Calculated properties

crystal; case; method; remark; +2/-1 CTL referenced to the VBM of amorphous InGaZn4O7 [eV]
near-interface N_O in an a-Al2O3/a-InGaZn4O7 stack; mixed Al/Zn coordination (2 Al, 2 Zn), 0.0 Å inside a-Al2O3 from interface 1; TASK; "one site in one model; a metastable level in HSE06; the glass itself may hold the carrier; includes a wider rearrangement of the stack; the same calculation in HSE06 missed its lab check"; 0.63